Task: estimate the ωB97M-V/SMD//B3LYP-D4 with no outer waters result for aqueous [Bi(C4H3O6)(H2O)3] (roughly octahedral, singlet, ligand bound by 1 alcohol O and 2 carboxyl O, protonated at alcohol O; ligand, in any protonation state: L-tartrate).
Answer: Wiberg bond order from Bi to the ligand's alcohol O 0.58, lowest Wiberg bond order from Bi to the ligand's carboxyl O 0.38, highest Wiberg bond order from Bi to the ligand's carboxyl O 0.41, lowest Wiberg bond order from Bi to water 0.14 and highest Wiberg bond order from Bi to water 0.20